DFT results

Crystal & Space group & Case & Theory & Remark & Calculated gap between the highest occupied and lowest unoccupied levels [eV] \\
\hline
monoclinic Mg3Pb4S3Se4 & Cm & Sb substituting for Se (Sb_Se) (site 4 of 4), 1 in 12 & r2SCANh & - & 0.000 \\
orthorhombic Ag2CdSnS2Se2 & Fmm2 & O substituting for S (O_S), 1 in 8 & LDA & doubtful: the k-points may have missed a band edge, or a crossing of bands & 0.030 \\